Simulation summary

Task: estimate the r2SCAN+rVV10 result for a substitutional bismuth impurity at the selenium site in trigonal W₂SSeTe₂ (space group No. 156) (1 out of 4).
Answer: length of lattice vector a 3.393 angstrom, lattice constant c 13.72 angstrom, mean dopant–neighbour distance over the 3 closest atoms 2.860 angstrom and relative change in volume per atom 1.611 %

Q: What does DFT-PBEsol give for a (100)-oriented surface of orthorhombic AcBr₂I (space group No. 63) (film thickness 9.6 Å)?
A: The theoretical Eg is 2.93 eV.

Task: estimate the r2SCAN+D3(BJ) result for a neutral Cu interstitial in RbAuC2 (space group P4/mmm) (32-atom cell, from the pure elements).
Answer: energy of formation 1.68 eV

Task: estimate the r2SCAN+rVV10 result for a neutral vacant mercury site in hexagonal MnHgSe₂ (space group No. 194) (32-atom host supercell, chemical potentials taken from the elemental phases).
Answer: energy of formation 0.34 eV

Task: estimate the HSE12s result for rhombohedral Mg₃Rh₃In (space group No. 166).
Answer: bulk modulus B0 115 GPa

Task: estimate the DFT-HSE06 result for a neutral O vacancy in Ba5Au2O8 (space group I4/mmm) (30-atom cell).
Answer: theoretical largest energy gap near the Fermi level 2.524 eV and theoretical energy gap between occupied and unoccupied states 2.524 eV

Task: estimate the DFT-r2SCAN result for a substitutional manganese impurity at the titanium site in tetragonal TiAu₂ (space group No. 139) (1 out of 9).
Answer: length of lattice vector a 3.437 angstrom, lattice constant c 8.565 angstrom, mean dopant–neighbour distance over the 10 closest atoms 2.827 angstrom and relative change in volume per atom -0.070 %

Task: estimate the r2SCAN+rVV10 result for a substitutional aluminum impurity at the germanium site (site 2 of 2) in monoclinic Ge₂Sb₄S₃Te₅ (space group No. 8) (1 out of 6).
Answer: length of lattice vector a 7.192 angstrom, lattice parameter b 4.133 angstrom, lattice constant c 26.53 angstrom, mean dopant–neighbour distance over the 6 closest atoms 2.661 angstrom and relative change in volume per atom 0.223 %

Q: What does DFT-HSE06 give for neutral tellurium on the selenium site in a sheet of Sb₂SeTe₂ (20-atom host supercell, chemical potentials taken from the elemental phases) (remark: doubtful: it includes the strain energy of another functional's geometry)?
A: The energy of formation is 0.08 eV.

Q: What does r2SCAN+D3(BJ)-ATM give for a substitutional tin impurity at the magnesium site in tetragonal MgIn₈ (space group No. 139) (1 out of 4)?
A: The density of electronic states g(E) within roughly 0.4 eV on either side of the Fermi level is 0.432 states/eV per atom.

Task: estimate the PET-MAD-S 1.6 (machine-learned potential) result for cubic HfIr₃ (space group No. 221).
Answer: arithmetic mean of the Voigt and Reuss shear moduli 180.0 GPa, E_VRH 435.6 GPa, single-crystal elastic constant C11 428.5 GPa, single-crystal elastic constant C12 161.8 GPa, single-crystal elastic constant C44 220.0 GPa and Hill-averaged Poisson ratio 0.210

Q: What does r2SCAN+D4+SOC give for a neutral vacant bromine site in rhombohedral CsInBr₃ (space group No. 148) (30-atom host supercell, chemical potentials taken from the elemental phases) (remark: doubtful: it includes the strain energy of another functional's geometry)?
A: The energy of formation is 2.55 eV.

Task: estimate the DFT (LDA) result for a (100)-oriented surface of tetragonal ScPt₂Zn (space group No. 119) (film thickness 5.7 Å).
Answer: work function 4.66 eV

Q: What does r2SCAN+D3(BJ) give for Zr substituting for Ta in 2H-TaS2 (space group P63/mmc) (1 in 8) (remark: doubtful: the cells may differ in a second way, such as a distortion that only some of them made, so their differences needn't come from the stated change)?
A: The density of electronic states g(E) within roughly 0.4 eV on either side of the Fermi level is 0.525 states/eV per atom.

Q: What does DFT (LDA) give for a (100)-oriented surface of orthorhombic Ba₆Au₂Al (space group No. 69) (film thickness 11.4 Å)?
A: The density of electronic states g(E) within roughly 0.2 eV on either side of the Fermi level is 0.877 states/eV per atom.

Q: What does DFT-r2SCAN give for a (010)-oriented surface of monoclinic Sc₆As₅Se (space group No. 12) (film thickness 11.5 Å)?
A: The density of electronic states g(E) within roughly 0.2 eV on either side of the Fermi level is 0.309 states/eV per atom.

Q: What does DFT-r2SCAN give for the (010) surface of UReB4 (space group Cmmm) (4.6 Å film)?
A: The surface energy σ is 2.84 J m⁻².

Task: estimate the N12 result for the neutral carbon interstitial in hexagonal Pt₃Ag (space group No. 187) (cell size N_atoms = 36).
Answer: density of electronic states g(E) within roughly 0.4 eV on either side of the Fermi level 1.008 states/eV per atom

Q: What does BLYP give for Sb substituting for Ge (site 3 of 3) in SnGe5Te6 (space group Pm) (1 in 10) (remark: doubtful: it includes the strain energy of another functional's geometry)?
A: The energy of substitution is 0.73 eV.

Q: What does DFT-HSE06 give for monoclinic SrPSe₃ (space group No. 14)?
A: The theoretical Eg is 3.10 eV.

Task: estimate the DFT-HSE06 result for a (010)-oriented surface of monoclinic Zr₂TiRuN₄ (space group No. 11) (film thickness 8.0 Å).
Answer: work function 3.01 eV

Q: What does r2SCAN+D3(BJ) give for a neutral vacant tellurium site (site 1 of 3) in monoclinic Sb₃AsTe₃ (space group No. 12) (42-atom host supercell, chemical potentials taken from the elemental phases) (remark: doubtful: it includes the strain energy of another functional's geometry)?
A: The energy of formation is 1.80 eV.

Q: What does DFT-r2SCAN give for a substitutional rhenium impurity at the strontium site in orthorhombic SrSnO₃ (space group No. 74) (1 out of 8)?
A: The energy of substitution is 9.33 eV.

Q: What does DFT-PBEsol give for hexagonal Y₂Fe₃Al (space group No. 194)?
A: The transverse elastic wave velocity in the polycrystal is 2.646 km s⁻¹ and the ΘD (elastic) is 350.5 K.

Task: estimate the DFT-PBEsol result for Y3Ag2Al (space group P-3m1).
Answer: single-crystal elastic constant C33 129.0 GPa, single-crystal elastic constant C44 27.96 GPa, Hill-averaged Poisson ratio 0.331, longitudinal acoustic velocity (polycrystalline average) 4.239 km s⁻¹, transverse elastic wave velocity in the polycrystal 2.130 km s⁻¹ and ΘD (elastic) 249.9 K

Q: What does DFT-r2SCAN give for the (010) surface of Fe3B4 (space group Immm) (5.9 Å film)?
A: The theoretical Eg is 0.00 eV.

Q: What does r2SCAN0 give for orthorhombic Pb₄S₃Te (space group No. 65)?
A: The theoretical largest energy gap near the Fermi level is 1.341 eV and the theoretical energy gap between occupied and unoccupied states is 1.341 eV.

Q: What does r2SCAN+D3(BJ) give for a substitutional calcium impurity at the yttrium site in tetragonal Ba₂YTaO₆ (space group No. 87) (1 out of 4)?
A: The energy of substitution is 4.19 eV.

Q: What does HSEsol give for monoclinic Pd₈SbP₂ (space group No. 12)?
A: The density of electronic states g(E) within roughly 0.4 eV on either side of the Fermi level is 0.291 states/eV per atom.

Q: What does DFT-PBEsol give for a (110)-oriented surface of cubic SnPtGe (space group No. 216) (film thickness 4.4 Å)?
A: The work function is 4.53 eV.

Task: estimate the r2SCAN+SOC result for the (010) surface of Ba3Zn4Ge2 (space group C2/m) (8.8 Å film) (remark: doubtful: it includes the strain energy of another functional's geometry).
Answer: surface energy σ 0.73 J m⁻²

Q: What does DFT-r2SCAN give for orthorhombic Ta₂NbVN₄ (space group No. 25)?
A: The density of electronic states g(E) within roughly 0.4 eV on either side of the Fermi level is 0.102 states/eV per atom.